Computed values

Q: What does r²SCAN give for ThCu2Zn9 (I41/amd)?
A: The net spin moment is 0.00 μ_B/atom.